Simulation summary

* AlPd8Sb2 [C2/m]: DFT (r2SCAN) imaginary part of the interband dielectric function at 0.5 eV 92, imaginary part of the interband dielectric function at 0.75 eV 50, imaginary part of the interband dielectric function at 1 eV 27, imaginary part of the interband dielectric function at 1.25 eV 25, imaginary part of the interband dielectric function at 1.5 eV 20, imaginary part of the interband dielectric function at 2 eV 19
* NiPS [P21/c]: DFT (r2SCAN) imaginary part of the interband dielectric function at 3 eV 11, imaginary part of the interband dielectric function at 5 eV 5.9
* PdRuLiSi [F-43m]: DFT (r2SCAN) imaginary part of the interband dielectric function at 3 eV 10, imaginary part of the interband dielectric function at 5 eV 7.6
* Sn3InPd [C2/m]: DFT (r2SCAN) imaginary part of the interband dielectric function at 3 eV 13, imaginary part of the interband dielectric function at 5 eV 4.5
* Ga2Zn2Ca [I4/mmm]: DFT (r2SCAN) imaginary part of the interband dielectric function at 3 eV 17, imaginary part of the interband dielectric function at 5 eV 5.0
* Ga2AgBa2 [C2/m]: DFT (r2SCAN) imaginary part of the interband dielectric function at 0.5 eV 41, imaginary part of the interband dielectric function at 0.75 eV 42, imaginary part of the interband dielectric function at 1 eV 31, imaginary part of the interband dielectric function at 1.25 eV 22, imaginary part of the interband dielectric function at 1.5 eV 20, imaginary part of the interband dielectric function at 2 eV 13
* SrNi4B [P6/mmm]: DFT (r2SCAN) imaginary part of the interband dielectric function at 3 eV 11, imaginary part of the interband dielectric function at 5 eV 6.1
* Ti6CON [P42nm]: DFT (r2SCAN) imaginary part of the interband dielectric function at 3 eV 14, imaginary part of the interband dielectric function at 5 eV 8.4